{"formula": "Y20Si12C", "sg": "P2/m", "xc": "DFT-r2SCAN", "electronic DOS at the Fermi energy [per eV per atom]": 0.52}
{"formula": "Ca2TiVO6", "sg": "P21/m", "xc": "r2SCAN+U", "first-order pressure coefficient of the electronic gap [meV/GPa]": -8.6, "calculated bandgap volume deformation potential αV [eV]": 1.64, "calculated logarithmic volume derivative of the minimum direct bandgap [eV]": 1.92, "slope of ln(magnetic moment) vs. ln(volume)": 0.53, "bulk modulus B [GPa]": 190}
{"formula": "K4V2O5S2", "sg": "C2/m", "xc": "r2SCAN with spin–orbit coupling", "spin splitting of the valence band [meV]": 0.00, "valence-band linear Rashba/Dresselhaus spin-splitting coefficient [eV Å]": 0.00, "spin splitting of the conduction band [meV]": 0.00, "conduction-band spin-splitting coefficient α [eV Å]": 0.00}
{"formula": "La2Al3Si", "sg": "Pmm2", "xc": "DFT-r2SCAN", "mean atoms-in-molecules (AIM) basin volume for La [Å^3]": 24.5, "mean atoms-in-molecules (AIM) basin volume for Al [Å^3]": 21.5, "mean atoms-in-molecules (AIM) basin volume for Si [Å^3]": 32.9}
{"formula": "SrAgZn2Ge", "sg": "Imm2", "xc": "DFT-r2SCAN", "unscreened plasma frequency [eV]": 5.31, "root-mean-square Fermi velocity [×10⁵ m/s]": 8.36, "λ × ρ0 [×10⁻¹⁶ Ω m²]": 15.3, "smallest principal plasma frequency [eV]": 4.63, "maximum plasma frequency [eV]": 6.42, "resistivity–mean free path product along the best axis [×10⁻¹⁶ Ω m²]": 12.3}
{"formula": "NbPd5Zn4", "sg": "P4/mmm", "xc": "DFT-r2SCAN", "atomic volume [A^3/atom]": 14.4}
{"formula": "ZnNiGeO4", "sg": "P4122", "xc": "r2SCAN+U", "ΔHf [eV per atom]": -1.74}
{"formula": "alpha-indium iodate", "xc": "DFT-r2SCAN", "indium electric field gradient (Vzz) [×10²¹ V/m²]": 1.88, "EFG asymmetry parameter η at the In site": 0.00, "magnitude of CQ(In) [MHz]": 35.1, "maximum indium nuclear quadrupole resonance (NQR) frequency [MHz]": 5.85, "iodine electric field gradient (Vzz) [×10²¹ V/m²]": -55.4, "EFG asymmetry parameter η at the I site": 0.24}
{"formula": "Cu2AlTe3", "sg": "Cc", "xc": "r2SCAN+rVV10", "Fermi-level density of states g(EF) in the presence of SOC [per eV per atom]": 0.41}
{"formula": "YScC", "sg": "P21/m", "xc": "r2SCAN+rVV10", "mean atoms-in-molecules (AIM) basin volume for Y [Å^3]": 25.1, "mean atoms-in-molecules (AIM) basin volume for Sc [Å^3]": 15.4, "mean atoms-in-molecules (AIM) basin volume for C [Å^3]": 20.7}
{"formula": "Ba6As3IBr2", "sg": "C2/m", "xc": "r2SCAN+rVV10", "calculated minimum direct energy gap [eV]": 1.35, "calculated E_gap with SO coupling [eV]": 1.32}
{"formula": "Zr4IrPd", "sg": "Cmmm", "xc": "DFT-r2SCAN", "atomic volume [A^3/atom]": 19.6}
{"formula": "AmTa2O7", "sg": "C2/m", "xc": "DFT-r2SCAN", "magnetic polarization J [T]": 0.48}
{"formula": "AgCoCl4", "sg": "P2/c", "xc": "r2SCAN+U+rVV10", "in-plane me* [mₑ]": 2.4, "electron effective mass mn* (density of states) [mₑ]": 2.9, "CB effective density of states at 300 K [per cm³]": 1.3e+20, "separation between the lowest conduction band and the next one of the same spin [eV]": 0.12, "valence-band hole effective mass [mₑ]": 2.1, "in-plane hole mass [mₑ]": 1.6}
{"formula": "V2WCr6", "sg": "R-3", "xc": "DFT-r2SCAN", "mean atoms-in-molecules (AIM) basin volume for V [Å^3]": 11.5, "mean atoms-in-molecules (AIM) basin volume for W [Å^3]": 18.9, "mean atoms-in-molecules (AIM) basin volume for Cr [Å^3]": 12.8}
{"formula": "YHf2Pd9", "sg": "P4/mmm", "xc": "DFT-r2SCAN", "unscreened plasma frequency [eV]": 3.54, "root-mean-square Fermi velocity [×10⁵ m/s]": 8.14, "λ × ρ0 [×10⁻¹⁶ Ω m²]": 33.5, "smallest principal plasma frequency [eV]": 3.40, "maximum plasma frequency [eV]": 3.61, "resistivity–mean free path product along the best axis [×10⁻¹⁶ Ω m²]": 30.8}